First-principles data

[r2SCAN meta-GGA] Ge2SiO6 (Ibam, orthorhombic) (remark: with most of the surface rearranged): elongation of the equilibrium morphology = 1.02, degree of flatness of the equilibrium particle shape = 1.09, area fraction of the dominant facet family in the Wulff shape = 54 %, weighted surface energy of the Wulff shape = 1.03 J/m2, 5 nm particle formation energy = -2.011 eV per atom, ECS sphericity = 0.881